Calculated properties

GaAlBP3 in C222_1, +3% shear strain between [010] and [001] by PBEsol -> electron band mass 0.34 m0
calcium titanium trioxide in R3m by PBEsol -> electron band mass 0.88 m0
PbCd2SSe2 in Imm2 by WC -> electron band mass 0.37 m0
27R-carborundum by r²SCAN -> electron band mass 0.39 m0 [observed: SiC (α, P63mc): electron mass 0.6 m_e (averaged effective mass)]
O3-NaCrO2 in R-3m by PBEsol (remark: not the ground state) -> electron band mass 1.42 m0
PbSnTi2O6 in P4/mmm, on the lattice of PbSnZr2O6 by PBEsol (remark: doubtful) -> electron band mass 0.75 m0
Hf2ZrSiO8 in C222, on the lattice of Hf2ZrTiO8 by PBEsol -> electron band mass 0.91 m0
lutetium orthotantalate in P2_1 by LDA (VWN) -> electron band mass 1.82 m0
zirconium orthogermanate in I4_1/a by PBE -> electron band mass 0.79 m0
ScBN2 in P3m1 by r²SCAN (remark: doubtful) -> electron band mass 0.82 m0
AgBiO2 in C2/c by PBE -> electron band mass 0.48 m0
Al2SeS in R3m by LDA -> electron band mass 0.44 m0
copper indium oxide in R-3m, on the lattice of CuRhO2 by PBEsol -> electron band mass 0.54 m0
MgSn2Zn3Se6 in P31m by PBE (remark: doubtful: the gap is so narrow that the bands may be inverted) -> electron band mass 0.36 m0
BaSrZrSnO6 in F-43m by r²SCAN -> electron band mass 0.46 m0
InGaAl2Se6 in Cm by PBEsol -> electron band mass 0.15 m0